Calculated properties

cubic double perovskite strontium gallium tantalate, S-for-O substitution (SO), 1/18 substitution; SevenNet-0 (machine-learned potential) (remark: doubtful: the cell's symmetry or starting geometry may have kept it from a lower structure); substitution energy E_sub: 3.64 eV
BaIr [P6₃/mmc, No. 194], (112̄0) face, slab thickness = 5.3 Å; PET-OMat-S (machine-learned potential); γ_surf: 0.42 J/m^2
Pb₃S₂Se [Immm, No. 71], (100) face, slab thickness = 4.2 Å; optPBE-vdW (remark: doubtful: it includes the strain energy of another functional's geometry); γ_surf: 0.33 J/m^2
RbCsAu₄P₂ [F222, No. 22]; r2SCAN; average volume per atom: 32.9 Å^3/atom
Sc₈As₃Te₄S [R3̄m, No. 166], neutral H interstitial (Hᵢ), relative to the pure elements, supercell of 32 atoms; vdW-DF3-opt2 (remark: doubtful: it includes the strain energy of another functional's geometry); formation enthalpy: 0.37 eV
VMo₃ [Immm, No. 71]; LDA (remark: doubtful: it includes the strain energy of another functional's geometry); formation energy from the elements: -0.09 eV atom⁻¹
NaBaZrNbO₆ [F4̄3m, No. 216], neutral Na self-interstitial (Naᵢ), relative to the pure elements, supercell of 30 atoms; r2SCAN; formation enthalpy: 1.01 eV
RuIr [P3̄m1, No. 164]; PBEsol; calculated E_g: 0.00 eV
CsLaTe₂ [R3m, No. 160], Bi-for-Te substitution (BiTe) (site 1 of 2), 1/14 substitution; BLYP (remark: doubtful: it includes the strain energy of another functional's geometry); substitution energy E_sub: 2.63 eV
BaPt₄Si₄ [I4/m, No. 87], (100) face, slab thickness = 16.9 Å; optPBE-vdW (remark: doubtful: it includes the strain energy of another functional's geometry); γ_surf: 1.25 J/m^2
WTiMo₂S₈ [P3m1, No. 156]; r²SCAN+D3(BJ); cell length a: 3.203 Å; cell length c: 24.54 Å
Pt₄Ni₅ [I4/mmm, No. 139], (100) face, slab thickness = 3.9 Å; HSEsol (remark: doubtful: the cells may be in different spin or electronic states, so their differences needn't come from the stated change); magnetization M: 0.90 Bohr magnetons per atom
beta-silver gallium oxide, (010) face, slab thickness = 7.1 Å; PBEsol; electron affinity (EA): 5.69 eV
LaYSbTe [R3m, No. 160], Pb-for-Sb substitution (PbSb), 1/7 substitution; LDA; electronic DOS in a window of about ±0.4 eV centered on the Fermi energy: 0.397 states/eV per atom
ordered Hf₂.₅Zr₀.₅Co₂ [P4/mmm, No. 123]; PET-OMat-S (machine-learned potential) (remark: without LO-TO splitting); highest phonon wavenumber at q = 0 (without LO–TO splitting): 175 cm⁻¹
In₆AlP₆As [R3m, No. 160], Ga-for-In substitution (GaIn) (site 1 of 6), 1/18 substitution; HSE06; calculated largest energy gap near the Fermi level: 1.225 eV; calculated occupied-unoccupied gap: 1.225 eV